Calculated properties

## gas-phase reaction Ca(OiPr)2 → Ca(OiPr) + OiPr
ωB97M-V//PBE0-D3(BJ) results
remark: not checked against measurements
BDE_298: 408.6 kJ/mol
Gibbs free energy of reaction at 298 K and 1 bar: 362 kJ/mol
Gibbs free energy of reaction at 500 K and 1 bar: 327 kJ/mol
Gibbs free energy of reaction at 700 K and 1 bar: 293 kJ/mol

## gas-phase reaction GeMe3(nPr) → GeMe3 + nPr
PBE0-D3(BJ) results
BDE_298: 311.4 kJ/mol
ΔS_rxn at 298 K and 1 bar: 190 J/(mol K)

## gas-phase reaction GaF3(CO) → GaF3 + CO
ωB97M(2)//PBE0-D3(BJ) results
remark: this method missed its lab check
BDE_298: 49.1 kJ/mol

## gas-phase reaction Zr(OH)(OMe)3 → Zr(OMe)3 + OH
CCSD(T)//PBE0-D3(BJ) results
remark: not checked against measurements
BDE_298: 516.6 kJ/mol